{"formula": "WPt8", "sg": "I4/mmm, #139", "case": "Ag_Pt center (next to 10 Pt and 2 W), sublattice concentration 1/24", "xc": "WC", "remark": "doubtful: it includes the strain energy of another functional's geometry", "ΔE_sub [eV]": 0.63}